DFT results

| Crystal | Symmetry | Method | Result |
|---|---|---|---|
| ruthenium(III) bromide (RuBr₃) | Pmmn, orthorhombic | r2SCAN+rVV10 | mean Bader charge on ruthenium atoms 0.84 e; mean Bader charge on bromine atoms -0.28 e |
| O₂₄P₆SbTi₃V₂ | R3, rhombohedral | r2SCAN+U | mean Bader charge on titanium atoms 2.38 e; mean Bader charge on vanadium atoms 1.63 e; mean Bader charge on antimony atoms 2.14 e; mean Bader charge on phosphorus atoms 3.90 e; mean Bader charge on oxygen atoms -1.50 e |
| B₂GeTa₄W | I4/mcm, tetragonal | DFT-r2SCAN | mean Bader charge on tantalum atoms 1.02 e; mean Bader charge on tungsten atoms 0.02 e; mean Bader charge on germanium atoms -1.42 e; mean Bader charge on boron atoms -1.33 e |
| Cu₆PdRh | P4/mmm, tetragonal | DFT-r2SCAN | mean Bader charge on rhodium atoms -0.39 e; mean Bader charge on palladium atoms -0.40 e; mean Bader charge on copper atoms 0.13 e |
| Cl₅Na | Cm, monoclinic | r2SCAN+rVV10 | mean Bader charge on sodium atoms 0.89 e; mean Bader charge on chlorine atoms -0.18 e |
| La2Au2Ge3 | Cmcm | DFT-r2SCAN | mean Bader charge on lanthanum atoms 1.51 e; mean Bader charge on gold atoms -0.72 e; mean Bader charge on germanium atoms -0.53 e |
| Mo₄V | C2/m, monoclinic | DFT-r2SCAN | mean Bader charge on vanadium atoms 0.67 e; mean Bader charge on molybdenum atoms -0.17 e |
| BaAuZn2 | Cmcm | DFT-r2SCAN | mean Bader charge on barium atoms 1.23 e; mean Bader charge on gold atoms -1.14 e; mean Bader charge on zinc atoms -0.04 e |
| AuCl₅Ga | C2/c, monoclinic | r2SCAN+rVV10 | mean Bader charge on gold atoms 0.70 e; mean Bader charge on gallium atoms 1.64 e; mean Bader charge on chlorine atoms -0.47 e |
| CuLa₄Mn₃O₁₂ | P1̄, triclinic | r2SCAN+U | mean Bader charge on lanthanum atoms 2.16 e; mean Bader charge on copper atoms 1.20 e; mean Bader charge on manganese atoms 1.86 e; mean Bader charge on oxygen atoms -1.28 e |
| Al₃AuMg₃Si₂ | P6̄2m, hexagonal | DFT-r2SCAN | mean Bader charge on magnesium atoms 1.61 e; mean Bader charge on gold atoms -3.84 e; mean Bader charge on aluminum atoms 1.59 e; mean Bader charge on silicon atoms -2.89 e |
| Br₅In₂LiSr | Cmc2₁, orthorhombic | r2SCAN+rVV10 | mean Bader charge on lithium atoms 0.90 e; mean Bader charge on strontium atoms 1.58 e; mean Bader charge on indium atoms 0.74 e; mean Bader charge on bromine atoms -0.79 e |